Calculated properties

| Crystal | Symmetry | System | Method | Remark | ¹⁴N HFC principal value A$_{ii}$ (lowest in magnitude) [MHz] | Intermediate-magnitude principal value of the ¹⁴N hyperfine tensor [MHz] | ¹⁴N HFC tensor principal value of greatest magnitude [MHz] | Core-polarization contribution to the ¹⁴N isotropic hyperfine coupling constant [MHz] |
|---|---|---|---|---|---|---|---|---|
| β-Si3N4 | P63/m | C on Si's site next to P on Si's site, charge 0, spin 1/2, about C1 symmetry, nucleus: N with 1 C at 1.44 Å and 2 Si at 1.75 to 1.76 Å, 1.44 Å from the atom with the most spin | hybrid DFT (HSE06) | - | 3.59 | -6.08 | -6.42 | -2.04 |
| Ga1 N1 | - | gallium on the nitrogen site, charge 0, spin 1, about C3v symmetry, nucleus: N with 4 Ga at 1.92 to 1.97 Å, 3.39 Å from the atom with the most spin, mean of 3 alike | hybrid DFT (HSE06) | - | 2.05 | 2.12 | 4.87 | -0.77 |
| sinoite (Si$_2$N$_2$O) | - | substitutional carbon impurity at the nitrogen site neighboring a hydrogen interstitial, charge -1, spin 1/2, about C1 symmetry, nucleus: N with 3 Si at 1.68 to 1.74 Å, 2.27 Å from the atom with the most spin | hybrid DFT (HSE06) | this charge is never the stable one | 6.05 | 6.29 | 11.1 | -1.34 |
| Al1 N1 | - | substitutional magnesium impurity at the aluminum site, charge 0, spin 1/2, about C3v symmetry, nucleus: N with 4 Al at 1.89 to 1.90 Å, 2.9 Å from the atom with the most spin, mean of 3 alike | hybrid DFT (HSE06) | - | -0.43 | -0.47 | 8.79 | -2.96 |